Simulation summary

O vacancy with added S near the amorphous SiO$_{2}$/amorphous InGaZnO$_{4}$ interface, depth in a-InGaZnO$_{4}$ = 3.3 Å, relative to interface 1
functional: TASK
remark: one site in one model; one charge is only metastable; the glass itself may hold the carrier; the passivant doesn't stay bonded at the defect; includes a wider rearrangement of the stack; an unsure charge correction; its depth differs with its charge; the same calculation in HSE06 missed its lab check
transition level above valence band of amorphous InGaZnO4 (+4/+3): 3.34 eV